DFT results

Q: What does RPBE on r²SCAN+rVV10 geometries give for one W atom on free-standing monolayer 1H-MoS2 with two S vacancies, one in each face and as close as they can be, at 4% biaxial tension (remark: the same calculation in r2SCAN+rVV10 missed its lab check)?
A: The adsorption energy at the most stable site, relative to the isolated atom (positive = bound) is 5.53 eV, the transition-state energy for penetration relative to the free atom is -3.46 eV, the relative energy of the deepest site (zero: adatom on pristine sheet) is -1.39 eV and the energy relative to an adatom on the pristine sheet at the transition state for passing through is 0.68 eV.

Q: What does DFT-r2SCAN give for TiN(001)/m-HfO2(010)/TiN(001) stack with an interstitial H (3.1 Å into the electrode, measured from interface 1, 9.4×10¹³/cm²) (remark: one site in one model; only its sign was checked against measurements)?
A: The Δφbn (positive if EWF rises) is 0.02 eV.

Task: estimate the transition-state theory on RPBE with r²SCAN+rVV10's prefactor result for a lone Ir ad-atom on Ta(100) (remark: the same calculation in r2SCAN+rVV10 missed its lab check on barriers; the prefactor is assumed, and may be tenfold off).
Answer: single-path rate of place exchange between adatom and surface atom at 25 °C 1.6e-22 s⁻¹, single-path rate of place exchange between adatom and surface atom at 100 °C 1.2e-15 s⁻¹, single-path rate of place exchange between adatom and surface atom at 250 °C 8.2e-08 s⁻¹ and single-path rate of place exchange between adatom and surface atom at 400 °C 0.0018 s⁻¹

Task: estimate the ωB97X-D3(BJ) result for gaseous LaCl3(OMe2)⁻ (doublet, anion of: trichloro(dimethyl ether)lanthanum).
Answer: ∠(Cl–La–O)_max 172 degrees

Task: estimate the PBEsol on HSE06 geometries result for a Ge vacancy defect (v_Ge) in alpha-quartz GeO2 (charge -1, spin 1/2, about C1 symmetry, nucleus: Ge with 4 O at 1.73 to 1.74 Å, 4.42 Å from the atom with the most spin) (remark: this charge is never the stable one; another electronic state than HSE06's; the sign means little, as η is near 1).
Answer: CQ(⁷³Ge) 6.99 MHz

Q: What does RPBE give for an ordered substitutional alloy with Ga occupying 1/2 of the Al sites in AlN in P6_3mc (wurtzite phase, neutral AlGaN2 cell with P3m1 symmetry, Ga ordered in complete (0001) layers, under uniaxial tensile stress along [0001])?
A: The true stress σ at a tensile strain of 1% is 3.22 GPa, the true stress σ at a tensile strain of 2.5% is 8.02 GPa, the true stress σ at a tensile strain of 5% is 15.7 GPa, the true stress σ at a tensile strain of 7.5% is 22.3 GPa, the true stress σ at a tensile strain of 10% is 27.5 GPa and the true stress σ at a tensile strain of 12.5% is 30.4 GPa.

Q: What does r²SCAN on r²SCAN+rVV10 geometries give for a surface Hf atom (bonded to 6 O, and to O of the adsorbate; 3.2 Å below the adsorbate-free surface's top heavy atom) beside intact adsorbed SiMe3(OEt) on OH-terminated amorphous HfO2 (6.7 OH nm⁻²) (adsorbate coverage of 0.84 per nm²) (remark: one small patch, and a learned potential made the glass)?
A: The Hf Bader charge (ground state) is 2.64 e and the Bader atomic charge q(Hf) in the core-hole final state, hole charge counted is 2.79 e.

Q: What does DFT-r2SCAN give for a hydroxyl's H at interstitial H (charge -1; with two electrons trapped on metals) in a-InGaZnO (In:Ga:Zn = 1:3:6) (remark: such values missed their lab check, which had only other elements; a learned potential made the glass; some sites may ionize in a larger cell; some sites include a lasting rearrangement of the glass; most sites are probably less stable than at charge +1)?
A: The magnitude of the ²H NQCC C_Q, 16-site average is 0.247 MHz, the lower end of the range of ²H C_Q magnitudes at 16 sites is 0.185 MHz, the ²H quadrupole coupling e²qQ/h (C_Q), largest magnitude among 16 sites is 0.302 MHz, the 1σ dispersion in the magnitude of C_Q (e²qQ/h) for ²H over 16 sites is 0.037 MHz, the absolute ²H quadrupole coupling constant C_Q, averaged over the 6 sites where the attached O is coordinated by 1 Ga and 2 Zn is 0.239 MHz and the size of the quadrupole coupling C_Q of ²H (mean over the 3 sites where its O is bonded to 2 Zn) is 0.247 MHz.

Task: estimate the detailed balance with unit sticking on optB88-vdW//rev-vdW-DF2 result for SiF(CH3)3 adsorbed on Ru(0001) (remark: the same calculation in rev-vdW-DF2 missed its lab check on binding energies).
Answer: log10 of the rate constant for desorption in s⁻¹ at 200 °C 10.1, log10 of the rate constant for desorption in s⁻¹ at 300 °C 11.0 and log10 of the rate constant for desorption in s⁻¹ at 400 °C 11.6

Q: What does DFT-r2SCAN give for an N dangling bond (backed by three Ga) near the interface of Al2O3 on GaN(0001) (1.0 Å into the GaN from interface 2, the N face, (000-1), of GaN against Al2O3, total charge 0, reaction: N• + H2 → N-H + H) (remark: one path at one site in one model; the start is hardly a minimum; not checked against measurements)?
A: The IS energy referenced to the separated reactants, neutral dangling bond and gas-phase H2 is 0.47 eV.

Q: What does optB88-vdW//rev-vdW-DF2 give for the reaction AlCpI* → Al(Cp)* + I* on Al-terminated θ-CuAl2(001) (remark: the same calculation in rev-vdW-DF2 missed its lab check; the saddle has no imaginary mode on a rigid slab)?
A: The activation energy (Ea) relative to the adsorbed reactant state is 0.31 eV.

Q: What does B2GP-PLYP-D3(BJ)//ωB97X-D3(BJ) give for gaseous TiCl3(NH2) (name: amidotrichlorotitanium) (remark: not checked against measurements)?
A: The vertical ionization potential is 10.44 eV, the first adiabatic ionization energy is 9.76 eV, the vertical electron affinity is 1.52 eV, the adiabatic electron affinity is 2.06 eV and the vertical electron detachment energy of the anion is 2.46 eV.

Q: What does PBEsol ΔSCF on HSE06 geometries give for a Ga atom (bonded to 4 O at 1.81 to 1.94 Å; 0.6 Å into the β-Ga2O3 from the interface) in a stack of a-SiO2/β-Ga2O3(-201) (remark: atoms' shifts narrowly missed their lab check; one small model of the interface)?
A: The Ga 2p binding energy shift with respect to the average peak position within the β-Ga2O3 is 0.20 eV, the initial-state part of the Ga 2p shift (relative to the mean line inside the β-Ga2O3) is 0.15 eV and the final-state (screening) part of the Ga 2p shift (relative to the mean line inside the β-Ga2O3) is 0.05 eV.

Q: What does PW6B95-D3(BJ)//ωB97X-D3(BJ) give for the product complex of the gas-phase reaction Si(CH3)2(N(CH3)2)2 + Si(O)(OSiH3)3 → Si(CH3)2(N(CH3)2)(N(CH2)(CH3)) + Si(OH)(OSiH3)3 (doublet; second reactant: a molecular model of a non-bridging oxygen, which is an Si-O radical; surface modeled: silica) (remark: not checked against measurements)?
A: The H_rel (298 K, separated reactants as zero) is -167.8 kJ/mol.

Task: estimate the DFT-r2SCAN result for a free-standing 1.07 nm thick (111) film of NiAl in Pm-3m (13 atomic layers, both faces Al-terminated, with 7.1 Cl atoms/nm² adsorbed in an ordered layer on the top face, 300 K, current along [10-1]) (remark: not checked against measurements).
Answer: ballistic conductance per unit width 9.25 G₀/nm, ballistic conductance per unit cross-sectional area 0.668 ×10¹⁵ S/m², ballistic conductance per area normalized to the bulk value 0.649, bulk-normalized conductivity (CRTA, same τ as bulk) 0.505 and ballistic conductance ratio G/G_clean (same crystallographic direction) 0.982

Q: What does HSE06-D3(BJ)//r²SCAN+rVV10 give for a neutral Sn atom on Si's site in Cl-covered Si(110) (1.25 nm² cell) (remark: r2SCAN+rVV10 missed its lab check; includes the strain of a crowded layer)?
A: The energy change on moving the atom from the sixth layer to the top layer is 0.27 eV, the E_seg(6→2), negative = favourable is 0.02 eV, the energy change on moving the atom from the sixth layer to the third layer is -0.03 eV and the energy change on moving the atom from the sixth to the fourth layer is -0.03 eV.

Task: estimate the r²SCAN+rVV10 result for the reaction Si-O + HF → Si-F + H-O of one molecule with one Si-O bond in a-SiOₓ (x = 1.5, Si44O66 model) (at one 1.65 Å bond picked for a low product, with the attacked Si bonded to 2 O and 2 Si, and the leaving O to 2 Si at an angle of 153° to the bond, with the molecule beside it, before it reacts) (remark: the glass is a bond-switching model).
Answer: net Bader charge of the silicon atom under attack 1.65 e, Bader charge on the leaving O atom -1.64 e, Bader effective charge of the F atom originating from the molecule -0.80 e and transferred-H Bader charge 0.76 e

Q: What does TASK on r²SCAN geometries give for As-site-doped InAs (F-43m) with 2.8×10²⁰ Bi atoms per cm³ (1.56% of that sublattice) (without spin-orbit coupling, r2SCAN+rVV10 cell size and shape kept as before doping, periodically spaced neutral dopants) (remark: not checked against measurements)?
A: The computed bandgap of the undoped material is 0.655 eV and the computed occupied–unoccupied gap of the doped cell on the sampled k-grid is 0.620 eV.

Task: estimate the r²SCAN+rVV10 result for wurtzite-type AlN with scandium substituted on 45.8% of the cation sites (0 GPa, Al26Sc22N48 quasirandom supercell, single configuration) (remark: this method missed its lab check; functionals disagree widely).
Answer: k_t² 36.8 %

Q: What does r²SCAN ΔSCF on r²SCAN+rVV10 geometries give for an F atom (bonded to Zr of the surface; one of 2 alike) of reacted NF3 (split into NO (with O from the slab, with no bond to the surface) and 3 × F (on Zr)) on bare monoclinic ZrO2(-111) (coverage 0.75 per nm²) (remark: its lab check passed, but had no case like this; other products may be lower)?
A: The F 1s BE (vs. E_vac of the adsorbate-free surface, one-point calibration to experiment) is 689.33 eV.

Task: estimate the r²SCAN+rVV10 result for Me2NSiH3 on a clean Cu(111) surface (adsorbed without dissociation, 1.14/nm²).
Answer: shortest Si-Cu bond length between adsorbate and surface 2.32 angstrom, shortest N-Cu bond length between adsorbate and surface 2.18 angstrom, shortest H-Cu bond length between adsorbate and surface 1.62 angstrom, largest change in Si–H bond distance upon adsorption 0.184 angstrom, largest change in Si–N bond distance upon adsorption 0.073 angstrom and largest change in C–N bond distance upon adsorption 0.022 angstrom

Q: What does harmonic transition-state theory on optB88-vdW//rev-vdW-DF2 give for the reaction cyclo[C(CHCH)CCHCHCH]* → cyclo[C(CCH)CCHCHCH]* + H* on Ir(211) (remark: the same calculation in rev-vdW-DF2 missed its lab check on barriers)?
A: The log10(kf/s⁻¹) at 200 °C is 6.4, the log10(kf/s⁻¹) at 300 °C is 7.7, the log10(kf/s⁻¹) at 400 °C is 8.5 and the log10 of the reverse rate constant in s⁻¹ at 300 °C, per site at unit coverages is 4.3.

Task: estimate the PBEsol ΔSCF on r²SCAN+rVV10 geometries result for an O atom (in CO2; bonded to C, and to Si of the surface) of reacted CO2 (turned into C2H3O2 (with CH3 from the slab, on Si)) on CH3-capped (101) facet of SiO2 in the α-cristobalite phase with 4.9 Si–CH3 bonds per nm² (adsorbate coverage of 0.61 per nm²) (remark: its lab check passed, but had no case like this; other products may be lower).
Answer: O 1s BE (vs. E_vac of the adsorbate-free surface, one-point calibration to experiment) 537.93 eV and O 1s chemical shift referenced to the substrate's own O 1s line 1.13 eV

Q: What does RPBE//rev-vdW-DF2 give for H2O/C54-TiSi2(131) (Si/Ti-terminated, axis convention a < b < c) (remark: the same calculation in rev-vdW-DF2 missed its lab check on binding energies)?
A: The harmonic Gibbs free energy of adsorption at 10 Pa and 200 °C is 0.35 eV, the harmonic Gibbs free energy of adsorption at 10 Pa and 300 °C is 0.56 eV and the harmonic Gibbs free energy of adsorption at 10 Pa and 400 °C is 0.77 eV.